Computed values

At the LAK level, HfZr5Si2O16 (I-4m2) (remark: doubtful: it includes the strain energy of another functional's geometry) shows a ΔH_f of -3.60 eV atom⁻¹. According to r²SCAN, Zr2Ti2VN5 (Imm2) (remark: doubtful: it includes the strain energy of another functional's geometry) has a ΔH_f of -1.74 eV atom⁻¹. According to PBEsol, alpha-silicon nitride (remark: doubtful: it includes the strain energy of another functional's geometry) has a ΔH_f of -1.21 eV atom⁻¹. Measurements on it find a formation enthalpy of -828.9 kJ/mol (α). According to PET-MAD-S 1.6 (machine-learned potential), CuAl2-type Zr2Rh has a ΔH_f of -0.60 eV atom⁻¹. According to r2SCAN+D3(BJ), beta-LiPb (remark: doubtful: it includes the strain energy of another functional's geometry) has a ΔH_f of -0.35 eV atom⁻¹. As measured, LiPb (Pm-3m) has a formation enthalpy of -61.2 kJ/mol (β-brass type, 298 K). At the revPBE level, GaAl3Sb4 (Amm2) (remark: doubtful: it includes the strain energy of another functional's geometry) shows a ΔH_f of -0.18 eV atom⁻¹. According to PET-OMat-S (machine-learned potential), ZnCd3Se4 (P-43m) has a ΔH_f of -0.64 eV atom⁻¹. According to r²SCAN, TaMoC2 (P-6m2) has a ΔH_f of -0.25 eV atom⁻¹.